Computed values

YSc$_{2}$AlN$_{4}$ in R$\bar{3}$m, neutral Al-site vacancy, 32-atom supercell, referenced to the pure elements
functional: PBEsol
remark: doubtful
formation enthalpy: 7.87 eV

Ba$_{9}$SrCa$_{2}$ in P4/mmm, neutral Sr-on-Ba antisite defect (site 2 of 4), 24-atom supercell, referenced to the pure elements
functional: BEEF-vdW
remark: doubtful: it includes the strain energy of another functional's geometry
formation enthalpy: 0.04 eV

MgSc$_{2}$Ge$_{2}$ in P4/mbm, neutral interstitial C, 30-atom supercell, referenced to the pure elements
functional: PET-MAD-S 1.6 (machine-learned potential)
formation enthalpy: -0.15 eV

Ba$_{3}$ScPb$_{2}$O$_{9}$ in P$\bar{3}$m1, neutral Pb-site vacancy, 30-atom supercell, referenced to the pure elements
functional: LAK
remark: doubtful: it includes the strain energy of another functional's geometry
formation enthalpy: 10.04 eV

Zr2NiAl8 in P4/mmm, neutral Al vacancy (site 2 of 3), 33-atom cell, from the pure elements
functional: PET-MAD-S 1.6 (machine-learned potential)
formation enthalpy: 1.39 eV

Ba3AuGa in Fmmm, neutral Ga vacancy, 30-atom cell, from the pure elements
functional: rev-vdW-DF2
formation enthalpy: 1.70 eV

AuAsTe4 in C2/m, neutral Te interstitial, 36-atom cell, from the pure elements
functional: PBEsol
formation enthalpy: 2.02 eV

Li$_{3}$TaSSe$_{3}$ in R3m, neutral S-site vacancy, 32-atom supercell, referenced to the pure elements
functional: r²SCAN
formation enthalpy: 4.38 eV